compound & symmetry & case & theory & remark & result \\
\hline
antiperovskite Co$_{4}$N & - & C-for-N substitution (C$_\text{N}$), 1 out of 8 & PBEsol+DMFT & - & largest persistent d-electron local moment in the paramagnet 1.727 μB; maximum short-time (τ = 0) d-shell moment 1.918 μB \\
A15 Nb$_{3}$In & - & Au-for-Nb substitution (Au$_\text{Nb}$), 1 out of 24 & r²SCAN & - & a-axis lattice constant 5.304 angstrom; average nearest-neighbor distance at the 14-coordinate dopant site 3.107 angstrom; relative change in volume per atom -0.134 % \\
Sr$_{2}$PtZn$_{3}$Ga$_{4}$ & P$\bar{4}$m2, #115 & neutral Zn-site vacancy (V$_\text{Zn}$) (4-fold site), 30-site supercell & HSE06 & - & DOS near E$_{F}$ (about ±0.4 eV) 0.375 states/eV per atom \\
Li2CN2 & I4/mmm & - & PET-OMAD-S (machine-learned potential) & - & formation energy -0.73 eV per atom \\
ZrSnS$_{2}$Se$_{2}$ & C2/m, #12 & 2D slab, layer count 2 & LDA & - & cleavage energy E$_{cl}$ 0.25 J/m^2 \\
NbWS4 & Cm & Ta substituting for Nb (site 1 of 2), 1 in 6 & rVV10 & - & DOS near E$_{F}$ (about ±0.4 eV) 0.372 states/eV per atom \\
LaIn$_{3}$Bi$_{2}$ (001) surface & C2/c, #15 & film thickness 4.6 Å & WC & doubtful: it includes the strain energy of another functional's geometry & surface energy σ 0.58 J/m^2 \\
GaAl4As2Sb3 & Cm & - & r²SCAN & - & median ħω of optical transitions 4.153 eV \\
Li$_{3}$CuCl$_{4}$ & R3m, #160 & neutral Li-site vacancy (V$_\text{Li}$) (site 3 of 3), 32-site supercell & WC & - & net μ$_{spin}$ per cell 0.994 μB; maximum site-projected spin moment 0.190 μB \\
Ag$_{2}$Zn$_{5}$Al & I4/mmm, #139 & - & r²SCAN & - & a-axis lattice constant 5.547 angstrom; c 7.848 angstrom \\
CaCu2Si & R-3m & (11-20) surface, 4.1 Å film & LDA & - & work function 4.03 eV \\
Ga$_{4}$BAs$_{5}$ & I$\bar{4}$, #82 & neutral antisite Ga on the B sublattice (Ga$_\text{B}$), 40-atom cell, chemical potentials of the pure elements & GGA-PBEsol & doubtful & formation energy E$_{f}$ -0.62 eV \\
Sb$_{2}$Se$_{3}$ (010) surface & P2$_{1}$/m, #11 & film thickness 6.0 Å & r²SCAN+SOC & doubtful: it includes the strain energy of another functional's geometry & surface energy σ 0.31 J/m^2 \\
AlPSSe$_{3}$ & P1, #1 & neutral antisite Se on the S sublattice (Se$_\text{S}$), 36-site supercell & DD-r²SCANH & - & calculated largest spacing between adjacent energy levels near the Fermi level 3.034 eV; calculated gap between the highest occupied and lowest unoccupied levels 3.034 eV \\
ScMnFe$_{4}$ & F$\bar{4}$3m, #216 & - & BEEF-vdW & - & DOS near E$_{F}$ (about ±0.4 eV) 1.147 states/eV per atom; spin polarisation near the Fermi level -10.15 %; maximum site-projected spin moment 3.508 μB \\
LiDySe$_{2}$ & R$\bar{3}$m, #166 & - & r²SCAN & - & volume 23.1 Å³/atom \\